Simulation summary

crystal, symmetry, case, method, remark, result
ThNiAl, P-62m, "(10-10) surface, 18.0 Å film", DFT (PBEsol), -, density of states within about 0.2 eV of the Fermi level 0.613 states/eV per atom
Hg5S2Se2Te, I-4m2, -, DFT (r2SCAN), -, volume 29.3 Å³ per atom
magnesium copper selenide MgCu2Se2, R-3m, "(10-11) surface plane, 10.0 Å film", DFT (r2SCAN), -, ionization potential 4.92 eV
nine-layer rhombohedral barium ruthenate, -, "substitutional As impurity at the Ru site (AsRu) (site 2 of 2), 1 in 6", r2SCAN+SOC, doubtful: it includes the strain energy of another functional's geometry, substitution energy -0.10 eV
TiNb2Mo intermetallic, F-43m, "(110) surface plane, 4.5 Å film", DFT (PBEsol), -, density of states within about 0.2 eV of the Fermi level 1.468 states/eV per atom
calcium yttrium gold germanide CaYAuGe, F-43m, "substitutional Ga impurity at the Ge site (GaGe), 1 in 8", DFT (PBEsol), -, density of states within about 0.4 eV of the Fermi level 0.340 states/eV per atom
Ti4C3Bi, P63/mmc, "As substituting for Bi, 25% As", DFT (r2SCAN), -, density of states within about 0.4 eV of the Fermi level 0.429 states/eV per atom
CoPd2Ni2 intermetallic, I4/mmm, -, DFT (r2SCAN), -, lattice constant a 2.637 Å; lattice constant c 18.02 Å
CeTeCl, -, "(001) film, about 8 Å thick", DFT (r2SCAN), -, work function 5.32 eV
Mn3Fe4, I4/mmm, -, DFT (r2SCAN), -, lattice constant a 2.808 Å; lattice constant c 20.15 Å; density 8.114 g/cm³; mean distance to the nearest neighbour 2.434 Å; shortest distance between two atoms 2.379 Å
lanthanum gold nitride LaAuN, P4/nmm, -, DFT (r2SCAN), -, lattice constant a 3.672 Å; lattice constant c 8.163 Å; density 10.56 g/cm³; mean distance to the nearest neighbour 2.377 Å; shortest distance between two atoms 2.358 Å
Nb6FeRh intermetallic, Pm-3, "neutral Nb antisite on the Rh site (NbRh), 32-atom cell, from the pure elements", DFT (r2SCAN), -, defect formation energy 1.79 eV
copper zinc oxide Cu6ZnO8, Fm-3m, -, DFT (PBEsol), -, volume 12.2 Å³ per atom
platinum silver selenide Pt2AgSe4, P2/m, "substitutional P impurity at the Se site (PSe) (next to 1 Ag and 3 Pt), 1 in 16", hybrid DFT (HSE06), doubtful: it includes the strain energy of another functional's geometry, substitution energy 0.78 eV
Ga3TeSeS, -, 2D slab, r2SCAN+D4, doubtful, ionization potential 5.43 eV
scandium oxyorthosilicate, I4_1/amd, -, DFT (r2SCAN), -, elastic constant C33 227.9 GPa; elastic constant C44 98.40 GPa; Poisson's ratio (Hill average) 0.270; longitudinal speed of sound in a polycrystal 9.637 km/s; transverse speed of sound in a polycrystal 5.406 km/s; elastic Debye temperature 772.3 K